Computed values

compound, space group, case, theory, result, expt.
BiPbRh2Zr2, "P-4m2, no. 115", -, DFT-r2SCAN, volumetric mass density 10.14 g/cm^3; energy relative to competing phases 18 meV atom⁻¹; cohesive energy of the solid 5.25 eV per atom; DOS at EF 0.95 per eV per atom, -
Cl6LiMgRh, "R3, no. 146", element: Li, PBEsol+U+V (each end's U and V by linear response), "average potential vs. Li metal for complete Li removal, calculated with PBEsol+U+V 4.50 V", -
Cr2O6Os, "P4_2/mnm, no. 136", -, r2SCAN+U, volumetric mass density 7.07 g/cm^3, -
kesterite Cu2ZnSnSe4, I-4, -, r2SCAN+rVV10, volumetric mass density 5.72 g/cm^3; energy relative to competing phases 8 meV atom⁻¹; cohesive energy of the solid 3.49 eV per atom, density 5.67 g/cm³
CrGe2O6, "P4_2/mnm, no. 136", -, DFT-PBE, V/N 9.7 Å^3/atom, -
CrLi2O4V, "R-3m, no. 166", -, G0W0 from r2SCAN, smallest direct QP gap between same-spin bands from single-shot GW on r2SCAN 1.51 eV; spin splitting of the conduction band edge (r2SCAN+G0W0) 0.00 eV; QP gap Eg from r2SCAN-based G0W0 1.36 eV; exchange splitting of the valence band maximum from G₀W₀ on top of r²SCAN 0.00 eV, -
silica, "Cmc2_1, no. 36", -, DD-r2SCANH, calculated Eg 11.09 eV, SiO2 (phase not stated): band gap 9.0 eV (indirect)
CoGe3Ni3Sb, "Pm, no. 6", non-spin-polarized, DFT-r2SCAN, V/N 14.2 Å^3/atom, -